First-principles data

r2SCAN+rVV10 run on Mn2Ga2Se5 [P-3m1], 300 K finished: median free path of the heat carriers = 21 nm, median group velocity vg of the heat carriers = 1.9 km s⁻¹, median relaxation time of heat-carrying phonons = 11 ps
r²SCAN run on C40 niobium disilicide, 300 K finished: median free path of the heat carriers = 70 nm, median group velocity vg of the heat carriers = 4.5 km s⁻¹, median relaxation time of heat-carrying phonons = 15 ps